r²SCAN ΔSCF on r²SCAN+rVV10 geometries run on silanol-terminated SiO₂ (α-cristobalite, (101) face) with 4.9 single ≡Si–OH sites per nm², C atom (in C4H13N2Zr; bonded to 3 H and N; C-N 1.45 Å; one of 3 alike) of the adsorbed product of the step O-Zr(NMe2)3* → O-ZrH(NMe2)2* + MeN=CH2 (earlier: Zr(NMe2)4 binds at O-H and loses NMe2 as HNMe2), surface concentration Γ = 0.61 nm⁻² (remark: not checked against measurements; the product may have lower forms) finished: C 1s core-level binding-energy shift relative to C bonded to 3 H and N in gaseous Zr(NMe2)4, averaged over 8 such atoms = -0.01 eV, initial-state part of the C 1s shift (relative to C bonded to 3 H and N in gaseous Zr(NMe2)4, a mean over 8 such atoms) = 0.42 eV, core-hole screening (final-state) term of the C 1s binding energy shift w.r.t. C with 3 H and one N neighbors in gas-phase TDMAZ, a mean over 8 such atoms = -0.43 eV
r²SCAN ΔSCF on r²SCAN+rVV10 geometries run on aminated monoclinic HfO₂(001) (bridging NH₂: 3.8 nm⁻², bridging OH: 3.8 nm⁻²), surface Hf atom (bonded to 6 O, and to O of the adsorbate; 1.6 Å below the adsorbate-free surface's top heavy atom) beside reacted H2O (split into OH (on Hf) and H (on N)), surface concentration Γ = 0.95 nm⁻² (remark: its lab check passed, but had no case like this; the surface is metastable, as it has a lower form; other products may be lower; less sure for a transition metal in a compound) finished: binding energy offset of the hafnium 4f7/2 photoemission peak from the substrate's own peak = 0.13 eV, initial-state contribution to the Hf 4f7/2 core-level shift relative to the substrate peak = -0.04 eV, screening component of the substrate-referenced hafnium 4f7/2 binding-energy shift = 0.17 eV
HSE06 run on alpha-Al₂O₃, (Si_{Al} + Si_{Al}) complex, charge -1, spin 1/2, about C3 symmetry, nucleus: Si with 3 O at 1.63 Å and 1 Si at 2.15 Å, part of the defect, 2.15 Å from the atom with the most spin (remark: this charge is never the stable one; the isotropic part lacks core polarization) finished: ²⁹Si HFC Axx (principal value of smallest magnitude) = -6.29 MHz, intermediate-magnitude principal value of the ²⁹Si hyperfine tensor = -6.29 MHz, largest-magnitude principal component of A(²⁹Si) = -9.81 MHz
r²SCAN run on InGaZnO₄ in the amorphous phase, In atom (bonded to 5 O and 1 H; to 5 O without the defect; 1.96 Å from the defect) at an O vacancy holding two H (charge 0; as one H on metal and a hydroxyl; the missing O was bonded to 3 In; nearest metals In at 2.0 Å, In at 2.2 Å, In at 2.3 Å, Zn at 3.0 Å and In at 3.2 Å) (remark: such values missed their lab check, which had only other elements; a learned potential made the glass; includes a lasting rearrangement of the glass) finished: nuclear quadrupole interaction constant C_Q(¹¹⁵In) = 190 MHz, quadrupolar asymmetry parameter ηQ = 0.81
r²SCAN-D4//ωB97X-D3(BJ) run on gaseous Mo(NH2O)(acac)2(OH), acac: acetylacetonate (remark: the singlet is spin-contaminated, so the true gap may be twice this) finished: ΔE(triplet → singlet) = 14.3 kJ mol⁻¹
r²SCAN ΔSCF on r²SCAN+rVV10 geometries run on clean GaN(101̄0) surface, O atom (in C5HF6O2; bonded to C, and to Ga of the surface; O-C 1.38 Å, O-surface Ga 1.89 Å) of reacted hexafluoroacetylacetone (enol) (split into C5HF6O2 (on Ga and N) and H (on N)), surface concentration Γ = 1.01 nm⁻² (remark: its lab check passed, but had no case like this; other products may be lower) finished: O 1s core ionization energy (relative to the vacuum level of the surface with no adsorbate, calibrated using one experimental peak) = 535.77 eV